Task: estimate the r²SCAN result for Ni2C (space group R-3m) (remark: the magnetic order is undecided).
Answer: largest atom-resolved magnetic moment 0.84 Bohr magnetons, net magnetization 0.56 T, absolute DOS spin polarization at E_F 68 % and lowest energy among non-FM spin configurations, referenced to FM 0.0 meV per magnetic atom